α-quartz SiO2 (P3221), Ir on Si's site, charge +2, spin 1/2, about C2 symmetry, nucleus: Ir with 4 O at 1.77 to 1.80 Å, part of the defect and with the most spin by DD-PBE0 on HSE06 geometries (remark: transition-metal guests' couplings missed their lab check; the orbital term is left out, and may be large; the isotropic part lacks core polarization) => axial ¹⁹³Ir hyperfine coupling b (A∥ = a + 2b) -16.3 MHz